First-principles data

We ran MACE-MPA-0 (machine-learned potential) on a neutral silver vacancy (V(Ag)) in AgKC₂ (P4/mmm, #123) (32-atom cell, chemical potentials of the pure elements) and found that its ΔEf is 1.78 eV.